Calculated properties

Calculations on the (10-11) face of trigonal SrAl2Ge2O8 (P-3) (11.9 Å film) with SevenNet-l3i5 (machine-learned potential) yield a surface energy of 1.0 J/m2. With GGA-PBEsol, we obtain for a Pb_Pd center in hexagonal TiPdGe (P-62m) (1 in 9) a substitution energy of 3.4 eV. With HSE, we obtain for the (001) face of monoclinic RbHgBr3 (C2/m) (5.1 Å film) an ionization energy of 7.4 eV. With r²SCAN, we obtain for Ti3MoCo2Si3 (Amm2) a lattice constant a of 3.446 Å, a lattice constant b of 10.77 Å, a lattice constant c of 6.540 Å, a density of 6.046 g/cm³, a mean distance to the nearest neighbour of 2.410 Å and a shortest distance between two atoms of 2.278 Å. With r²SCAN, we obtain for an Ag_Rh[0] center in rhombohedral Ba8Rh3Ag (R-3m) (24-atom cell, from the pure elements) a formation energy of 0.1 eV. With r²SCAN, we obtain for a sheet of monoclinic ordered W0.6Mo0.4S1.4Se0.6 (Cm) (1 layer) (remark: doubtful) an electron affinity of 3.8 eV. With r²SCAN, we obtain for an Ag_Rh center (next to 10 Ir and 2 Rh) in orthorhombic Ir5Rh3 (Cmmm) (1 in 12) a lattice constant a of 7.666 Å, a lattice constant b of 7.680 Å, a lattice constant c of 3.833 Å, a mean distance from the doped site to its 12 nearest neighbours of 2.753 Å and a change in volume per atom of 0.666 %. Calculations on a Cu_Ga center in MAX-phase Mo2GaC (1 in 8) with GGA-PBEsol yield a substitution energy of 1.0 eV. With GGA-PBEsol, we obtain for rhombohedral Co4PtNi2 (R3m) (remark: without LO-TO splitting) a highest zone-center phonon frequency of 295 cm-1. With SG4, we obtain for the (101) face of tetragonal Hf2TiGe2 (P4/mbm) (9.8 Å film) a density of states within about 0.2 eV of the Fermi level of 0.986 states/eV per atom. Calculations on the (010) face of monoclinic KCl2 (C2/m) (6.5 Å film) with TASK yield a theoretical smallest direct gap of 3.119 eV. With Stillinger-Weber (force field), we obtain for rhombohedral ordered Hg0.2Zn0.8Se0.2Te0.8 (R3m) a lowest optical phonon at the zone centre (negative if imaginary) of 30.62 cm⁻¹.